Simulation summary

Formula; Space group; Case; Theory; Remark; Result
bond scission of adsorbed PFO that gives PO* and F* on rhodium (100); -; -; r2SCAN+rVV10//rev-vdW-DF2; not checked against measurements; ΔrE for separately adsorbed species 0.02 eV
In-Zn-O in the amorphous phase (In:Zn at. ratio 5:1); -; "In atom (bonded to 6 O; 3.23 Å from the defect) at an O vacancy (charge +2; the missing O was bonded to 1 In and 2 Zn; nearest metals In at 2.2 Å, Zn at 2.3 Å, Zn at 2.5 Å, In at 3.2 Å and In at 3.7 Å)"; r2SCAN; "not checked against measurements; a learned potential made the glass; without the cell's charged background, about 0.2 eV higher per unit of positive charge; with the core hole its sign may differ"; "initial-state ΔBE(In 1s) vs. the In mean in the defect-free film -0.19 eV; initial-state chemical shift of the In 1s XPS binding energy from the same atom's defect-free value -0.37 eV"
gas-phase proton-transfer reaction B(CH3)(OH)2 + H2O → B(OH)3 + CH4; -; -; ωB97M-V//ωB97X-D3(BJ); -; "H(products) − H(reactants) at 298 K -119.9 kJ mol⁻¹; reaction Gibbs energy ΔrG at 100 °C and 1 bar -108.9 kJ mol⁻¹; reaction Gibbs energy ΔrG at 200 °C and 1 bar -106.3 kJ mol⁻¹; reaction Gibbs energy ΔrG at 300 °C and 1 bar -103.5 kJ mol⁻¹; reaction Gibbs energy ΔrG at 400 °C and 1 bar -100.8 kJ mol⁻¹"
AuAl; P21/m; rearranged defect that replaces one Al with Cl, cell with β = 92°; r2SCAN; not checked against measurements; "formation energy relative to that of Cl on Al's site, at the 2e Al site whose nearest neighbor is Au at 2.61 Å -0.17 eV; formation energy relative to that of Cl on Al's site, at the 2e Al site whose nearest neighbor is Au at 2.59 Å -0.34 eV"
4H-silicon carbide; -; pair made of Si-site Sc and Si on the C site, 4H polytype, charge 0, spin 1/2, on the quasi-cubic site of C and the quasi-cubic site of Si, about C3v symmetry, nucleus: Sc with 4 C at 2.07 to 2.28 Å and 4 Si at 2.53 to 2.63 Å, part of the defect, 2.53 Å from the atom with the most spin; r2SCAN on HSE06 geometries; not checked against measurements; ⁴⁵Sc quadrupolar coupling constant CQ -27.9 MHz
scandium-doped HfO2 in the polar Pca2_1 phase, Sc on 6.25% of cation sites with compensating V_O on 1.56% of O sites; -; film orientation (111), biaxial strain 0%, one Hf30Sc2O63 SQS, switching path: uniform, via Pbcm, oxygen through the cation planes; HSE06 on r2SCAN+rVV10 geometries; not checked against measurements; barrier height for polarization switching 193.3 meV per formula unit
silicon (100)-(2×1) with a single chlorine on each dimer atom; -; "etch step F(g) → F (on the site's own Si), with the surface's Si-Si (the named bond) parted (the first reaction of F• near the Si-Si back bond of (*Si)2SiCl2; once the site has reacted with 1 Cl2), lateral cell area of 1.18 nm²"; rev-vdW-DF2//r2SCAN+rVV10; "not checked against measurements; includes the strain of a crowded layer; its electronic state is in doubt"; reaction energy relative to the separated reactants -4.58 eV
In-Ga-O in the amorphous phase (In:Ga at. ratio 2:1); -; "Ga atom (bonded to 5 O; 3.45 Å from the defect) at an O vacancy (charge +2; the missing O was bonded to 2 In and 1 Ga; nearest metals In at 2.0 Å, In at 2.1 Å, Ga at 2.4 Å, In at 2.9 Å and Ga at 3.4 Å)"; HSE06 on r2SCAN geometries; "such values missed their lab check; a learned potential made the glass; includes a lasting rearrangement of the glass"; ⁷¹Ga quadrupole coupling constant (C_Q) -10.0 MHz
an N vacancy near the interface of amorphous Al2O3 on amorphous Si3N4; -; 3.1 Å into the amorphous Si3N4 from interface 2, at a site bonded to 3 Si; HISS; "one site in one model; not converged with the cell's size; the same calculation in HSE06 missed its lab check"; effective electron correlation energy, U_eff, of the defect in charge state 0 -0.93 eV
amorphous In-Ga-Zn-O (In:Ga:Zn = 1:4:1); -; "Ga atom (bonded to 4 O; to 5 O without the defect; 3.66 Å from the defect) at an O vacancy (charge 0; the missing O was bonded to 3 Ga; nearest metals Ga at 1.4 Å, Ga at 1.7 Å, Ga at 2.0 Å, Ga at 3.3 Å and Ga at 3.7 Å)"; HSE06 on r2SCAN geometries; "such values missed their lab check; a learned potential made the glass; includes a lasting rearrangement of the glass"; ⁷¹Ga quadrupole coupling constant (C_Q) 16.3 MHz
MoCl5 adsorbed on Si-precovered Mo(321) with 5.4 Si atoms per nm²; -; simulation cell of 1.11 nm² in the surface plane; rev-vdW-DF2; "this method missed its lab check on clean surfaces; an adsorbed state may be short-lived; it may split as it lands; the clean surface was searched harder than the layer"; change in adsorption energy relative to the clean surface (positive = weaker binding) 2.81 eV
free-standing (110)-oriented anatase TiO2 film (I41/amd, 12 cation layers thick); -; double-sided HF adsorption, 1 per side per 25 Å² cell; HSE06 on r2SCAN+rVV10 geometries; not checked against measurements; "surface energy per unit area (mean of both faces, relative to the crystal and free HF at 0 K) 0.05 J/m2; ΔE per adsorbed HF with respect to the clean film (negative when adsorption is favored) -1.873 eV"